{"formula": "atomic N adsorbed on Ru(0001) precovered with 2.9 PF3 per nm²", "case": "1.02 nm² cell", "xc": "r2SCAN+rVV10//rev-vdW-DF2", "remark": "the same calculation in rev-vdW-DF2 missed its lab check on clean surfaces", "formation energy referenced to gas-phase NH3 and H2 [eV]": -0.32, "ΔΔE_ads vs. clean surface (positive = weaker binding) [eV]": 0.05}
{"formula": "oxygen interstitial defect in amorphous In-Ga-Zn oxide of metal composition In:Ga:Zn = 2:3:1", "case": "where, in charge state 0, a peroxide bond joins an O with 2.11 and 2.17 Å bonds to In and an O with 2.12 and 2.12 Å bonds to In, E_F at the conduction band bottom, referenced to half the energy of O2", "xc": "DD-PBE0", "remark": "a learned potential made the glass; not checked against measurements, and a related check on crystals missed; one site in one model; includes a lasting rearrangement of the glass", "E^f (q = -2) [eV]": -2.16}
{"formula": "CH2CHN(CH2)CH2(ads) on Ni2Al3(10-11) with Al termination", "xc": "r2SCAN+rVV10//rev-vdW-DF2", "remark": "the same calculation in rev-vdW-DF2 missed its lab check", "formation energy relative to CH4(g), NH3(g) and H2(g) [eV]": 3.40}
{"formula": "oxygen interstitial defect in amorphous In-Ga-Zn oxide of metal composition In:Ga:Zn = 3:1:2", "case": "site hosting a peroxo group at defect charge 0, one O neighboring Zn at 1.99 Å and In at 2.29 and 2.36 Å, its partner In at 2.15 and 2.48 Å, Fermi level at the bottom of the conduction band, with respect to 1/2 O2", "xc": "HSE06 (relaxed in HSE06)", "remark": "a learned potential made the glass; not checked against measurements, and a related check on crystals missed; one site in one model", "E^f (q = 0) [eV]": 1.17, "E^f (q = -1) [eV]": 0.55, "E^f (q = -2) [eV]": -0.63}